{"formula": "La3IrAl3Ge2", "sg": "P-62m", "xc": "r²SCAN", "remark": "metallic, and in good metals electrons carry most of the heat", "B/G": 1.78, "v_l [km s⁻¹]": 4.58, "transverse acoustic velocity [km s⁻¹]": 2.60, "average sound velocity [km s⁻¹]": 2.89, "Debye temperature [K]": 304, "minimum lattice thermal conductivity [W m⁻¹ K⁻¹]": 0.68}
{"formula": "CrTaP", "sg": "Pnma, no. 62", "xc": "r²SCAN", "electric field gradient V_zz at Ta [×10²¹ V/m²]": -8.42, "Ta-site field-gradient asymmetry parameter": 0.44, "Ta quadrupolar coupling magnitude [MHz]": 646, "maximum tantalum nuclear quadrupole resonance (NQR) frequency [MHz]": 136, "electric field gradient V_zz at Cr [×10²¹ V/m²]": 1.86, "Cr-site field-gradient asymmetry parameter": 0.04}
{"formula": "IrBa2O4", "sg": "I41/acd, no. 142", "xc": "r²SCAN", "total spin magnetic moment with spin-orbit coupling [μB per formula unit]": 0.63}
{"formula": "GaInPb2S5", "sg": "Cmc21, no. 36", "xc": "r²SCAN", "average volume of lead atoms by Bader partitioning [Å³]": 24.4, "average volume of indium atoms by Bader partitioning [Å³]": 15.2, "average volume of gallium atoms by Bader partitioning [Å³]": 12.3, "average volume of sulfur atoms by Bader partitioning [Å³]": 27.1}